DFT results

GdNi2Sn (P63/mmc, hexagonal) by r²SCAN => B_0 100 GPa
HfO4V (P2/c, monoclinic) by r²SCAN => B_0 246 GPa
La17MnO36Sn6 (P1, triclinic) by r²SCAN => B_0 99 GPa
Ag8Ge4Hg3MoO16 (C2, monoclinic) by r²SCAN => B_0 68 GPa
ordered Cd0.8Zn0.2S (R3m, rhombohedral) by r²SCAN+rVV10 => B_0 65 GPa
Hf2Ho2O7 pyrochlore by r²SCAN => B_0 187 GPa
O48Sc23VY8 (P2, monoclinic) by r²SCAN => B_0 176 GPa
Ge2MgNiO6 (R3, rhombohedral) by r²SCAN+U => B_0 202 GPa
AuLa3Si3 (C2/m, monoclinic) by r²SCAN => B_0 78 GPa
Ca3GaN3 (P63/m) by r²SCAN+rVV10 => B_0 90 GPa
Th3N4 (R-3m) by r²SCAN => B_0 155 GPa
Ba2ISb (R-3m, rhombohedral) by r²SCAN+rVV10 => B_0 24 GPa
lithium scandium oxide (I41/amd, tetragonal) by r²SCAN+rVV10 => B_0 134 GPa
Sb4Zr5 (P63/mcm, hexagonal) by GGA-PBEsol => B_0 119 GPa
La12O48ScY11 (Cm, monoclinic) by r²SCAN => B_0 141 GPa
CSiV3 (Cmcm, orthorhombic) by r²SCAN => B_0 230 GPa
GaSr2 (C2/m, monoclinic) by r²SCAN+rVV10 => B_0 20 GPa
Ba2C6CaN6O6 (R-3, rhombohedral) by r²SCAN => B_0 59 GPa
BaFMgSb (P4/nmm, tetragonal) by r²SCAN => B_0 42 GPa
MoTe (P63/m, hexagonal) by GGA-PBEsol => B_0 27 GPa
CoFe2Ga (F-43m, cubic) by r²SCAN => B_0 172 GPa
Ni2Si3 (P63/mmc, hexagonal) by r²SCAN => B_0 174 GPa
Ca5DyFeO30Si6Ti5 (P1, triclinic) by r²SCAN+U => B_0 135 GPa
HgMg2Se5Zn2 (Cm, monoclinic) by r²SCAN+rVV10 => B_0 57 GPa
LaGd7Nb8O32 (C2) by r²SCAN => B_0 139 GPa
CaCe2N5P (I4/mcm, tetragonal) by r²SCAN => B_0 159 GPa
CaFeO2 (P-421m) by r²SCAN+U => B_0 113 GPa
Co2Te2Y5 (Cmcm, orthorhombic) by r²SCAN => B_0 63 GPa
L21 MgNi2Sn by r²SCAN => B_0 129 GPa
Ga2MgZr (P4/mmm, tetragonal) by r²SCAN => B_0 93 GPa
Si4W3Y2 (Pnma, orthorhombic) by r²SCAN => B_0 173 GPa
Mo2NiSb (C2/m, monoclinic) by r²SCAN => B_0 193 GPa